Q: What does r²SCAN give for BaSrV2O7 in C2?
A: The average nearest-neighbor distance around Sr (CN = 6) is 2.507 Å and the average nearest-neighbor distance around Ba (CN = 6) is 2.689 Å.

Q: What does r²SCAN give for Hf3SrBaS8 in Cm, no. 8?
A: The average nearest-neighbor distance around Sr (CN = 6) is 3.007 Å and the average nearest-neighbor distance around Ba (CN = 6) is 3.085 Å.